monoclinic Ti2V4MoWGe4 in Cm, #8 by MACE-MPA-0 (machine-learned potential) => bulk elastic modulus 151 GPa
hexagonal Co3Cu in P63/mmc, #194 by EAM (force field) => lowest optical phonon frequency at Γ (imaginary shown as negative) 125.1 1/cm